r2SCAN+rVV10 predicts that Sn4Ge4SeS7 [P1] has an effective mass of electrons of 0.35 m0.
DFT-PBEsol predicts that Zn5S2SeTe2 [R3m] has an effective mass of electrons of 0.10 m0.
DFT-PBEsol predicts that RbCdBiBr5Cl [P1] (remark: doubtful) has an effective mass of electrons of 0.85 m0.
DFT (r2SCAN) gives LuScO3 [P6_3/mmc] an effective mass of electrons of 0.88 m0.
LDA+U predicts that Mn2GeBr6 [C2/m] (remark: doubtful: differences from other cells or methods may come from unequal k-meshes, smearings or other settings) has an effective mass of electrons of 0.59 m0.
HLE17 predicts that Rb2MgSnTe4 [I-42m] has an effective mass of electrons of 0.58 m0.
optB88-vdW predicts that SnPt2Se6 [P-31m] (remark: doubtful) has an effective mass of electrons of 0.54 m0.
TASK gives RhGaSe3 [P2_1/m] an effective mass of electrons of 0.84 m0.
DFT-PBEsol predicts that CaPdSeO6 [P312] has an effective mass of electrons of 2.78 m0.
DFT (r2SCAN) gives monoclinic Bi2O3 an effective mass of electrons of 1.00 m0.
DFT (LDA) gives Sc2SeSTe [Cm] (remark: doubtful: the gap is so narrow that the bands may be inverted) an effective mass of electrons of 0.49 m0.
LMBJ gives SrCaSO [I4_1md] an effective mass of electrons of 0.60 m0.
rVV10 gives a sheet of MoTe2 [P-6m2] (2 layers) (remark: doubtful) an effective mass of electrons of 0.58 m0.
r2SCAN+D3(BJ) gives Hf2ZrS3Se3 [Cm] (remark: doubtful) an effective mass of electrons of 0.56 m0.
r2SCAN+D3(BJ)-ATM predicts that Sn4GeS4Se6 [Cm] has an effective mass of electrons of 0.43 m0.
DFT (r2SCAN) predicts that Mg4Hf2Ti2P3N5 [P1] has an effective mass of electrons of 0.40 m0.
HSE03 predicts that a nanosheet of HfZrS2Se2 [C2/m] (5 layers) has an effective mass of electrons of 0.45 m0.
hybrid DFT (HSE06) predicts that CsLiTeCl6 [P312] has an effective mass of electrons of 1.82 m0.
DFT (r2SCAN) predicts that Cs4BaCaCl4IBr3 [Amm2] has an effective mass of electrons of 0.40 m0.
DFT (r2SCAN) gives Al3Ga2NP4 [P1] (remark: doubtful) an effective mass of electrons of 0.32 m0.
MS-B86bl predicts that Cs2BaZnCdS4 [Cm] has an effective mass of electrons of 0.35 m0.
PBEsol+D3+SOC gives In2Ga2S3Se [Cm] an effective mass of electrons of 0.15 m0.
hybrid DFT (HSE06) predicts that a nanosheet of Sn2PtSe6 [R-3] (2 layers) has an effective mass of electrons of 0.67 m0.
DFT (LDA) predicts that a nanosheet of CdI2 [R-3m] (4 layers) has an effective mass of electrons of 0.44 m0.